Computed values

crystal	case	method	remark	log10 of the rate constant of the reaction from the adsorbed state in s⁻¹ (250 °C)
amorphous SiO2 with 4.1 OH/nm²	reaction Ru(chd)(CO)3 → Ru(chd)(CO)2* + CO (Ru(chd)(CO)3 = tricarbonyl(1,3-cyclohexadiene)ruthenium) at a full inhibitor layer of butylphosphonic acid (bound by BuPO3H2 + OH* → PC4H10O3* + H2O; 3.4 per nm²), less one molecule per cell,, 1.45 nm² cell, gas at 10 Pa	transition-state theory on optB88-vdW//r²SCAN+rVV10	not checked against measurements; from a constrained structure, not a true saddle; one patch of a glass that a learned potential made; the slab has a lower form; with estimated vibrations	-5.3
hydroxylated m-ZrO2(-111), bridging OH coverage 4.5 nm⁻²	reaction [C5H7O2]* + Ru(EtCp)2 → EtCp* + [C5H7O2]Ru(EtCp)* (Ru(EtCp)2 = bis(ethylcyclopentadienyl)ruthenium) at a full inhibitor layer of acetylacetone (enol) (bound by Hacac + OH* → C5H7O2* + H2O; 3.0 per nm²), 1.33 nm² cell, gas at 10 Pa	transition-state theory on HSE06-D3(BJ)//r²SCAN+rVV10	not checked against measurements; from a constrained structure, not a true saddle; with estimated vibrations	-47.6
bare Ru(0001)	reaction Ru(PhEt)(Et-chd) → Ru(PhEt)* + Et-chd* (Ru(PhEt)(Et-chd) = (1-ethyl-1,4-cyclohexadiene)(ethylbenzene)ruthenium) at a full inhibitor layer of acetylacetone (enol) (bound by Hacac → C5H7O2* + ½ H2; 2.5 per nm²), 1.57 nm² cell, gas at 10 Pa	transition-state theory on optB88-vdW//r²SCAN+rVV10	not checked against measurements; from a constrained structure, not a true saddle; the inhibitors move aside, over an unknown barrier; with estimated vibrations	-23.7
amorphous HfO2 with 6.7 OH per nm²	reaction [C4H9O3P]H* + HfCl4 → [C4H9O3P]HfCl3* + HCl at a full inhibitor layer of butylphosphonic acid (bound by BuPO3H2 + OH* → PC4H10O3* + H2O; 3.3 per nm²), less one molecule per cell,, 1.19 nm² cell, gas at 10 Pa	transition-state theory on rev-vdW-DF2//r²SCAN+rVV10	not checked against measurements; one patch of a glass that a learned potential made; the reference layer relaxed to a lower form; with estimated vibrations	4.6